{"formula": "CeTl₃Br₆", "sg": "P2₁/c, #14", "xc": "r2SCAN+U", "shortest Ce–Br distance [Å]": 2.92, "shortest Tl–Br distance [Å]": 3.27}
{"formula": "GaMgYGe₂", "sg": "P3m1, #156", "xc": "DFT (r2SCAN)", "shortest Mg–Ge distance [Å]": 2.60, "shortest Ga–Ge distance [Å]": 2.62, "shortest Y–Ge distance [Å]": 2.95}
{"formula": "orthorhombic potassium thiocyanate", "xc": "DFT (r2SCAN)", "shortest C–N distance [Å]": 1.18, "shortest C–S distance [Å]": 1.63, "shortest K–N distance [Å]": 2.96}
{"formula": "KZnSbS3", "sg": "P21/m", "xc": "r2SCAN+rVV10", "shortest Zn–S distance [Å]": 2.34, "shortest Sb–S distance [Å]": 2.44, "shortest K–S distance [Å]": 3.18}
{"formula": "ThK₂F₆", "sg": "Immm, #71", "xc": "DFT (r2SCAN)", "shortest Th–F distance [Å]": 2.27, "shortest K–F distance [Å]": 2.68}
{"formula": "Bi₅InLa₂", "sg": "Cmmm, #65", "xc": "r2SCAN+rVV10", "shortest In–Bi distance [Å]": 3.33, "distance between nearest bismuth atoms [Å]": 3.46, "shortest La–Bi distance [Å]": 3.46}
{"formula": "Tl₃AtBr₂", "sg": "Immm, #71", "xc": "r2SCAN+rVV10", "shortest Tl–Br distance [Å]": 3.27, "shortest Tl–At distance [Å]": 3.40}
{"formula": "MoLaF₆", "sg": "C2/m, #12", "xc": "r2SCAN+U", "shortest Mo–F distance [Å]": 2.04, "shortest La–F distance [Å]": 2.42}
{"formula": "Al₂AgLa₂", "sg": "C2/m, #12", "xc": "DFT (r2SCAN)", "shortest Ag–Al distance [Å]": 2.67, "shortest La–Ag distance [Å]": 2.93}
{"formula": "InNiMg₄", "sg": "Immm, #71", "xc": "DFT (r2SCAN)", "distance between nearest nickel atoms [Å]": 2.26, "shortest Mg–Ni distance [Å]": 2.49, "shortest Mg–In distance [Å]": 2.95}
{"formula": "Hf₆O", "sg": "R3̄, #148", "xc": "DFT (r2SCAN)", "shortest Hf–O distance [Å]": 2.26}
{"formula": "Pd₁₃Fe", "sg": "C2/m, #12", "xc": "DFT (r2SCAN)", "shortest Fe–Pd distance [Å]": 2.58, "distance between nearest palladium atoms [Å]": 2.60}